[DFT (PBEsol)] orthorhombic La₄Se₃O₄ in Amm2: E_form = -2.90 eV per atom
[r2SCAN meta-GGA] triclinic GaAgMgSe₂S in P1: E_form = -0.88 eV per atom